Calculated properties

formula & system & theory & remark & result \\
\hline
clean InP(110) & etch step *InCl2 + Cl2(g) → *InCl2-Cl + Cl (on 1 P), where Cl is shared with In (Cl2 splitting its Cl-Cl bond; once the site has reacted with 2 Cl2), surface area of 1.47 nm² per cell & transition-state theory on HSE06-D3(BJ)//r2SCAN+rVV10 & not checked against measurements; a barrierless path may exist; a higher saddle may lie on the way; a lower path may exist; the reference surface relaxed to a lower form; the saddle covers only a later part of the step & log10 of the rate constant in reciprocal seconds for surmounting the barrier from the start of the path, at 25 °C -4.2; log10 of the rate constant in reciprocal seconds for surmounting the barrier from the start of the path, at 250 °C 2.9; log10 of the rate constant in reciprocal seconds for surmounting the barrier from the start of the path, at 600 °C 6.7 \\
amorphous Si3N4 with 4.3 NH2 and 4.3 NH per nm² & etch step (*N)3Si(NH2) + HF(g) + H2O(g) → (*N)2SiF(NH2) + *NH + H2O(g) (HF breaking the Si-N back bond, with H2O as the proton's relay), at the Si that starts bonded to N at 1.72, N at 1.75, N at 1.77 and N at 1.77 Å, whose 1.77 Å bond breaks, 1.16 nm² cell & transition-state theory on HSE06-D3(BJ)//r2SCAN+rVV10 & r2SCAN+rVV10 missed its lab check on barriers; a higher saddle may lie on the way; a lower path may exist; a proton is already shared or passed in the adsorbed state; its edge-sharing tetrahedra may be unusually reactive; one patch of a glass that a learned potential made; one site of one small amorphous model; the surface is metastable, as it has a lower form & common logarithm of the rate coefficient in s⁻¹ for crossing the barrier from the adsorbed state at 25 °C -21.9; common logarithm of the rate coefficient in s⁻¹ for crossing the barrier from the adsorbed state at 250 °C -6.8; common logarithm of the rate coefficient in s⁻¹ for crossing the barrier from the adsorbed state at 600 °C 1.2 \\
hydroxylated α-Al₂O₃(0001) with 15.3 bridging OH/nm² & reaction Ni(CO)4 → Ni(CO)3* + CO (neutral ligand's displacement), A = 1.37 nm² per surface cell & transition-state theory on rev-vdW-DF2//r2SCAN+rVV10 & not checked against measurements & log10 of the rate coefficient in s⁻¹ for crossing the barrier out of the adsorbed state at 300 °C 5.2; log10 of the rate coefficient in s⁻¹ for crossing the barrier out of the adsorbed state at 400 °C 6.6 \\
α-cristobalite SiO₂(101) with 4.9 single Si-OH groups per nm² & reaction O-Mn(EtCp)* + H2O → O-Mn(OH)* + EtCpH (co-reactant's ligand exchange; following O-H* + Mn(EtCp)2 → O-Mn(EtCp)* + EtCpH; the grafted Mn is bonded to one O and one OH of the surface), A = 1.63 nm² per surface cell & transition-state theory on HSE06-D3(BJ)//r2SCAN+rVV10 & r2SCAN+rVV10 missed its lab check on barriers; the products lie above the transition state & log10 of the rate coefficient in s⁻¹ for crossing the barrier out of the adsorbed state at 300 °C 7.1; log10 of the rate coefficient in s⁻¹ for crossing the barrier out of the adsorbed state at 400 °C 7.8 \\
H-terminated Ge(100)-(2×1) (one H per dimer atom) & etch step (*Ge)2(*GeH)Ge(OH) + H2O(g) + H2O(g) → (*Ge)2Ge(OH)2 + *GeH2 + H2O(g) (H2O breaking the Ge-Ge dimer bond, with a second H2O as the proton's relay), simulation cell of 1.28 nm² & transition-state theory on HSE06-D3(BJ)//r2SCAN+rVV10 with a ωB97M-V cluster correction & r2SCAN+rVV10 missed its lab check on barriers & common logarithm of the rate coefficient in s⁻¹ for crossing the barrier from the adsorbed state at 25 °C -8.1; common logarithm of the rate coefficient in s⁻¹ for crossing the barrier from the adsorbed state at 250 °C 0.3; common logarithm of the rate coefficient in s⁻¹ for crossing the barrier from the adsorbed state at 600 °C 4.7 \\
H-terminated Si(110) (one H per surface Si atom) & etch step (*Si)Si(OH)3 + H2O(g) + H2O(g) → *SiH + H2O(g) + Si(OH)4(g) (H2O breaking the last Si-Si back bond, with a second H2O as the proton's relay; once the site has reacted with 2 H2O), simulation cell of 1.25 nm² & transition-state theory on HSE06-D3(BJ)//r2SCAN+rVV10 with a ωB97M-V cluster correction & r2SCAN+rVV10 missed its lab check on barriers; a lower path may exist; in some methods the barrier is that of a needless saddle; the relay never takes the proton; this method's largest rise lies between other states & common logarithm of the rate coefficient in s⁻¹ for crossing the barrier from the adsorbed state at 25 °C -9.8; common logarithm of the rate coefficient in s⁻¹ for crossing the barrier from the adsorbed state at 250 °C -0.5; common logarithm of the rate coefficient in s⁻¹ for crossing the barrier from the adsorbed state at 600 °C 4.5 \\
Si₀.₅Ge₀.₅(100) with OH-terminated Si and H-terminated Ge on every dimer, on alternate sides of the row & reaction O-H* + SiH3(NiPr2) → O-SiH3* + HNiPr2 (first ligand exchange), A = 1.22 nm² per surface cell & transition-state theory on ωB97M-V//r2SCAN+rVV10 & r2SCAN+rVV10 missed its lab check on barriers; one random arrangement of the alloy & log10 of the rate coefficient in s⁻¹ for crossing the barrier out of the adsorbed state at 100 °C 5.8; log10 of the rate coefficient in s⁻¹ for crossing the barrier out of the adsorbed state at 200 °C 7.1; log10 of the rate coefficient in s⁻¹ for crossing the barrier out of the adsorbed state at 300 °C 8.0; log10 of the rate coefficient in s⁻¹ for crossing the barrier out of the adsorbed state at 400 °C 8.6 \\